Calculated properties

| crystal | system | theory | remark | result |
|---|---|---|---|---|
| an isolated pair of neutral Al and Nb atoms | lowest electronic state found, spin-unrestricted | scalar-relativistic r2SCAN | - | number of excess majority-spin electrons at a distance of 0.2 Å 0.00; number of excess majority-spin electrons at a distance of 0.25 Å 0.00; number of excess majority-spin electrons at a distance of 0.3 Å 0.00; number of excess majority-spin electrons at a distance of 0.35 Å 0.00; number of excess majority-spin electrons at a distance of 0.4 Å 0.00; number of excess majority-spin electrons at a distance of 0.45 Å 0.00 |
| an isolated pair of neutral N and Cd atoms | lowest electronic state found, spin-unrestricted | scalar-relativistic r2SCAN | - | number of excess majority-spin electrons at a distance of 0.15 Å 1; number of excess majority-spin electrons at a distance of 0.2 Å 1; number of excess majority-spin electrons at a distance of 0.25 Å 1; number of excess majority-spin electrons at a distance of 0.3 Å 1; number of excess majority-spin electrons at a distance of 0.35 Å 1; number of excess majority-spin electrons at a distance of 0.4 Å 1 |
| an isolated pair of neutral H and Lu atoms | lowest electronic state found, spin-unrestricted | scalar-relativistic PBE0 | unlike r2SCAN's | number of excess majority-spin electrons at a distance of 0.5 Å 0.00 |
| H + Zr system (two neutral atoms in free space) | spin treatment: unrestricted, state: lowest found | scalar-relativistic CCSD(T) | unlike r2SCAN's | number of excess majority-spin electrons at a distance of 1.4 Å 1; number of excess majority-spin electrons at a distance of 1.5 Å 1 |